Computed values

| compound | space group | case | functional | remark | result |
|---|---|---|---|---|---|
| AgCl₄Cu₃ | P4̄3m | - | GFN1-xTB (tight binding) | doubtful | harmonic mean of the directional hole effective masses 2.889 m_e |
| Zr3Si3N8 | R3 | - | DFT-PBE | - | harmonic mean of the directional hole effective masses 1.536 m_e |
| Cd₃MgSSe₃ | R3m | - | RPBE | - | harmonic mean of the directional hole effective masses 0.336 m_e |
| NaLiNb2Br12 | Pc | sheet, 1 layer | DFT-PBE | - | harmonic mean of the directional hole effective masses 1.619 m_e |
| O₈Ti₃Zr | C222 | - | LDA+U | doubtful | harmonic mean of the directional hole effective masses 2.601 m_e |
| Al₃As₂In₃P₃Sb | P31m | - | DFT-PBE | - | harmonic mean of the directional hole effective masses 0.135 m_e; ΔH_mix relative to InAlPAs (P3m1) and InAlPSb (P3m1) 1.585 meV per atom; VRH shear modulus G 31.25 GPa; aggregate Young's modulus Y (VRH) 79.57 GPa; largest normal-mode wavenumber at the simulation cell's Brillouin-zone center 348.8 cm^-1 |
| Ga₂KNaTe₄ | I422 | - | rev-vdW-DF2 | - | harmonic mean of the directional hole effective masses 0.523 m_e |
| Cs₃O₆RbSeW | P3 | - | DFT (LDA) | doubtful | harmonic mean of the directional hole effective masses 1.078 m_e |